Formula  Symmetry  Case  Theory  Remark  Result
diamond-cubic germanium  Fd-3m  Al_Ge–O_i, at the measured lattice, charge -1, atom: Al with 1 O at 1.69 Å and 3 Ge at 2.41 to 2.43 Å, part of the defect  r²SCAN ΔSCF  such values missed their lab check, which had only other elements; one k-point can split like atoms by about 0.3 eV  Al 2p BE shift referenced to the aluminum-on-germanium defect with charge -1 -0.12 eV; initial-state component of the Al 2p XPS chemical shift, referenced to aluminum substituting for germanium in the -1 charge state -0.43 eV; final-state relaxation contribution to the Al 2p BE shift (reference: Al on the Ge sublattice at charge -1) 0.31 eV
BH3 adsorbed on the Rh(111) surface  -  -  rev-vdW-DF2  -  smallest bond length between B of the adsorbate and Rh of the surface 2.11 Å; smallest bond length between H of the adsorbate and Rh of the surface 1.80 Å; B–H bond distance in the adsorbate 1.32 Å
wurtzite AlN  P63mc  O on N's site next to a vacancy of N, in its lowest form at each charge  HSE06  not checked against measurements  relaxation volume ΔV_rel of the 0 charge state -0.2 Å^3; slope of the defect formation energy versus biaxial strain in the (001) plane (tensile positive) for charge state 0 34 meV/%; minimum ∂E_form/∂ε over orientations, uniaxial tension along [100] with lateral relaxation, charge state 0 -22 meV/%; strain derivative of the defect formation energy for uniaxial stress along [100] (tensile strain positive), charge state 0, maximum over defect orientations 80 meV/%
thermal ALD cycle Ta(CH3O)5 → purge → AlH(CH3)2 → purge for Al3Ta on the Al-terminated (110) surface of Al3Ta  -  doses: 10 Pa for 2 s then 100 Pa for 10 s, with 5 s purges  a mean-field microkinetic model on rev-vdW-DF2 (worse than guessing on published processes)  this model missed its lab check; the model has no sink for the precursor's carbon, so any that stays limits growth; saturation is unsure, as dense layers rebuild the surface; no growth of Al3Ta, with solid TaC favoured; that may be false, as this functional puts deposition too far uphill  net Al gain per ALD cycle at a substrate temperature of 100 °C 0.00 atoms/nm²; net Ta gain per ALD cycle at a substrate temperature of 100 °C 0.00 atoms/nm²
amorphous Ga-Zn mixed oxide with a molar Ga-to-Zn ratio of 2:1  -  O atom (bonded to 2 Ga and 1 Zn; 2.91 Å from the defect) (the higher in coupling of 2 such) at an O vacancy (charge 0; the missing O was bonded to 3 Ga; nearest metals Ga at 1.6 Å, Ga at 1.7 Å, Ga at 2.4 Å, Ga at 2.8 Å and Zn at 3.1 Å)  HSE06 on r²SCAN geometries  such values missed their lab check; a learned potential made the glass; includes a lasting rearrangement of the glass  ¹⁷O NMR quadrupolar coupling parameter C_Q 5.90 MHz
H interstitial in 1:1:2 (In:Ga:Zn) amorphous In-Ga-Zn oxide  -  charge +1, as a hydroxyl whose O is bonded to Ga at 1.85 Å, Zn at 2.20 Å, In at 2.22 Å, with the next O 1.6 Å from H  r²SCAN  a learned potential made the glass; this method's wavenumbers just missed their lab check  harmonic wavenumber of the O–H stretching mode 2752 1/cm; bond length d(O-H) 1.015 Å; q_Bader(H) 0.65 e
reaction Mo(CH2CHCH2)Cp(CO)2* → Mo(CH2CHCH2)Cp(CO)* + CO* on Mo(110) precovered with 4.6 H per nm²  -  1.75 nm² cell  optB88-vdW//rev-vdW-DF2  the same calculation in rev-vdW-DF2 missed its lab check on clean surfaces' barriers  transition-state energy relative to the gas-phase reactant -4.43 eV; ETS(covered) − ETS(clean), both relative to the gas phase 0.08 eV
Ru(0001)-(2×2) with 0.25 ML of O in hcp sites  -  N atom (bonded to 2 C and Al; one of 3 alike) of intact adsorbed Al(NMe2)3, coverage 0.99 per nm²  r²SCAN ΔSCF on r²SCAN+rVV10 geometries  not checked against measurements  core-level N 1s binding-energy shift (relative to N bonded to 2 C and Al in gaseous Al(NMe2)3, after adding the adsorbate-free surface's work function) -0.60 eV; initial-state part of the N 1s shift (relative to N bonded to 2 C and Al in gaseous Al(NMe2)3, after adding the adsorbate-free surface's work function) 1.58 eV; final-state (screening) part of the N 1s shift (relative to N bonded to 2 C and Al in gaseous Al(NMe2)3, after adding the adsorbate-free surface's work function) -2.18 eV
gas-phase reaction AuMe(thf) → AuMe + THF  -  thf: tetrahydrofuran  r²SCAN-D4//PBE0-D3(BJ)  this method missed its lab check  enthalpy of bond dissociation at 298 K 87.3 kJ mol⁻¹
an O vacancy in amorphous InGaZnO4  -  168-atom sample no. 7, Fermi level at the conduction band minimum, against ½O2  HSE06 (relaxed in HSE06)  a learned potential made the glass; not checked against measurements  min. E_f over sites (charge state +2) 1.91 eV; min. E_f over sites (charge state 0) 2.45 eV
bare Cu(111)  -  reaction AlCl3 → AlCl2* + Cl*, 0.88 nm² cell  r²SCAN+rVV10  -  dTS(Al–Cl) of the bond cleaved in the reaction 3.51 Å; TS imaginary frequency (lower bound) 19 1/cm; ZPE correction to the transition-state energy, relative to the separated reactants -0.01 eV
Li2CuSn  F-43m  r2SCAN structure  HSE06  -  ballistic conductance per unit area across the (001) plane 0.665 ×10¹⁵ S/m²; ballistic conductance per unit area across the (110) plane 0.667 ×10¹⁵ S/m²; ballistic conductance per unit area across the (111) plane 0.685 ×10¹⁵ S/m²